formula  space group  case  functional  mean in-plane true stress σ_∥ (biaxial ε = 0.8%) [GPa]  mean in-plane true stress σ_∥ (biaxial ε = 2%) [GPa]  mean in-plane true stress σ_∥ (biaxial ε = 4%) [GPa]  mean in-plane true stress σ_∥ (biaxial ε = 6%) [GPa]  mean in-plane true stress σ_∥ (biaxial ε = 8%) [GPa]  mean in-plane true stress σ_∥ (biaxial ε = 10%) [GPa]
Al3 Nb1  I4/mmm, No. 139  D022 structure, in biaxial tension in (110), equal strains in the plane, free along its normal  DFT-r2SCAN  2.72  6.41  11.6  15.7  18.9  21.3